* clean Si(100)-p(2×2) with buckled dimers, I atom (in I2Si; bonded to Si, and to Si of the surface; one of 2 alike) of reacted SiI4 (split into I2Si (on Si) and 2 × I (on Si)), adsorbate coverage of 0.85 per nm²: r²SCAN+rVV10 (remark: other products may be lower) I-Si bond distance 2.78 Å, interatomic distance of the I-Si bond (adsorbate to substrate) 2.64 Å, height above the topmost non-hydrogen atom of the adsorbate-free surface 2.2 Å